1. BiGe3Pd4Sr2 [P-4m2, #115]: DFT-r2SCAN ρλ along the worst axis 45.3 ×10⁻¹⁶ Ω m²
2. AgIn3Y [I4mm, #107]: DFT-r2SCAN ρλ along the worst axis 61.2 ×10⁻¹⁶ Ω m²
3. Co3MnN4 [I-42m, #121]: DFT-r2SCAN ρλ along the worst axis 26.3 ×10⁻¹⁶ Ω m², spin polarization of the current 11 %
4. In2Mg5Ti [Amm2, #38]: DFT-r2SCAN ρλ along the worst axis 30.6 ×10⁻¹⁶ Ω m²